DFT results

We ran PBEsol on tetragonal K2GeBr4 (I4/mmm) (remark: without LO-TO splitting) and found that its highest optical phonon frequency at Γ is 136 cm⁻¹.

We ran PET-MAD-S 1.6 (machine-learned potential) on rhombohedral ZnCd6S3Te4 (R3m) (remark: without LO-TO splitting) and found that its highest optical phonon frequency at Γ is 286 cm⁻¹.

We ran PBEsol on Y4Pt4Ga (C2/m) (remark: without LO-TO splitting) and found that its highest optical phonon frequency at Γ is 235 cm⁻¹.

When orthorhombic Cu-Rh-Al compound CuRhAl4 (Cmmm) is calculated with PET-OMat-S (machine-learned potential) (remark: without LO-TO splitting), the highest optical phonon frequency at Γ is 414 cm⁻¹.

We ran PBEsol on orthorhombic Mn-In compound Mn5In (Cmmm) (remark: without LO-TO splitting) and found that its highest optical phonon frequency at Γ is 315 cm⁻¹.

We ran AM05 on trigonal Ca3SeTe2 (P-3m1) (remark: without LO-TO splitting) and found that its highest optical phonon frequency at Γ is 230 cm⁻¹.

When tetragonal Pd4La2GeSb3 (P-4m2) is calculated with SevenNet-0 (machine-learned potential) (remark: without LO-TO splitting), the highest optical phonon frequency at Γ is 189 cm⁻¹.

When HfTaNb2S8 (C2/m) is calculated with rVV10 (remark: without LO-TO splitting), the highest optical phonon frequency at Γ is 364 cm⁻¹.

We ran PBEsol on rhombohedral cesium niobium chloride (CsNbCl6) (R-3m) (remark: without LO-TO splitting) and found that its highest optical phonon frequency at Γ is 364 cm⁻¹.

We ran r²SCAN+D3(BJ) on triclinic BiSb3P4Se4 (P1) (remark: without LO-TO splitting) and found that its highest optical phonon frequency at Γ is 412 cm⁻¹.

When orthorhombic Ga2BN3 (Imm2) (5 GPa) is calculated with MACE-MPA-0 (machine-learned potential) (remark: without LO-TO splitting), the highest optical phonon frequency at Γ is 870 cm⁻¹.

When CoCuIn (I4mm) is calculated with PBEsol (remark: without LO-TO splitting), the highest optical phonon frequency at Γ is 210 cm⁻¹.

When BiAsS3 (R3m) is calculated with rVV10 (remark: without LO-TO splitting), the highest optical phonon frequency at Γ is 278 cm⁻¹.

When cubic GaLiC4N4 (P-43m) is calculated with PBEsol (remark: without LO-TO splitting), the highest optical phonon frequency at Γ is 2280 cm⁻¹.

When tetragonal Ti-Fe-Ga compound TiFe2Ga (P4/mmm) is calculated with PBEsol (remark: without LO-TO splitting), the highest optical phonon frequency at Γ is 311 cm⁻¹.

We ran SevenNet-l3i5 (machine-learned potential) on Sc2Sb4O8BrCl (I4/mmm) (remark: without LO-TO splitting) and found that its highest optical phonon frequency at Γ is 544 cm⁻¹.

We ran PET-MAD-S 1.6+D3(BJ) (machine-learned potential) on CH4 (I-43m) (at 1 GPa) (remark: without LO-TO splitting) and found that its highest optical phonon frequency at Γ is 3150 cm⁻¹.

When hexagonal Fe-Mg-Al-Ga compound FeMg2Al3Ga3 (P-62m) is calculated with MACE-MPA-0 (machine-learned potential) (remark: without LO-TO splitting), the highest optical phonon frequency at Γ is 283 cm⁻¹.

We ran PBEsol on tetragonal gold copper arsenide (Au2CuAs) (P4/mmm) (remark: without LO-TO splitting) and found that its highest optical phonon frequency at Γ is 195 cm⁻¹.

We ran PBEsol on orthorhombic ruthenium palladium cobalt silicide (RuPd3Co2Si3) (Amm2) (remark: without LO-TO splitting) and found that its highest optical phonon frequency at Γ is 418 cm⁻¹.

When orthorhombic Al-Zn compound Al5Zn (Pmma) is calculated with MACE-MPA-0 (machine-learned potential) (remark: without LO-TO splitting), the highest optical phonon frequency at Γ is 273 cm⁻¹.

When CdGePBi (I212121) is calculated with PET-OMat-S (machine-learned potential) (remark: without LO-TO splitting), the highest optical phonon frequency at Γ is 300 cm⁻¹.

When monoclinic C8H8BrNO2 (P21) (1 GPa) is calculated with r²SCAN+D3(BJ) (remark: without LO-TO splitting), the highest optical phonon frequency at Γ is 3620 cm⁻¹.

When MgCu5 (P-62m) is calculated with EAM (force field) (remark: without LO-TO splitting), the highest optical phonon frequency at Γ is 326 cm⁻¹.